First-principles data

r²SCAN predicts that Sc4N3 [R-3m] has a largest atomic magnetic moment of 0.11 μB, a spontaneous magnetization of 0.00 T, an absolute value of the spin polarization at EF of 0.00 % and an energy by which FM order is favored over the best competing order of -30 meV per magnetic atom.
r2SCAN+rVV10 predicts that ordered Rb₀.₅Na₀.₅N₃ [Pnma] has an average volume per atom of 19.0 Å3/atom.
r²SCAN predicts that CuB2P5 [I-42m] has a bulk modulus B of 133 GPa.
strained cells' stresses (r2SCAN) predicts that TlInS₂-III [P6₃/mmc] (temperature: 600, bands: hse06, carriers: electrons, doping: 19) has a longitudinal elastic constant cl (input to AMSET) of 87 GPa.
r²SCAN predicts that Ca5Al6 [Cmmm] has a ratio of the second-largest to the largest principal plasma energy of 0.53, a solar absorptance αs (flat surface) of 38 %, a localised surface plasmon Q factor (−ε1/ε2) for 1064 nm light of 0.00, a reflectance (1064 nm) of 65 % and a 1064 nm reflectivity contrast between light polarizations of 36 points.
r2SCAN+rVV10 gives a (100)-oriented CsTaI₆ surface [C2/c] an E_surf of 0.20 J/m².
r²SCAN gives ordered Nb₃Sn₀.₂₅Ge₀.₇₅ [Fm3̄] a ρ_calc of 8.63 g cm⁻³, an atomisation energy per atom of 6.06 eV per atom and a density of states at the Fermi level of 1.348 per eV per atom.
Boltzmann equation in the hybrid HSE06 predicts that zinc-blende YN (temperature: 300) has an orientation-averaged phonon thermal conductivity at 300 K calculated with the HSE06 hybrid functional of 72.3 W m⁻¹ K⁻¹, a HSE06 Boltzmann-transport lattice thermal conductivity κl along the poorest-conducting direction at 300 K of 72.28 W m⁻¹ K⁻¹, a lattice thermal conductivity anisotropy ratio κ_max/κ_min at 300 K (BTE, HSE06) of 1.00, a mean relative phonon linewidth at 300 K (BTE, HSE06) of 0.60 % and a wave-like tunneling fraction of κL at 300 K from the Boltzmann transport equation with HSE06 of 0.28 %.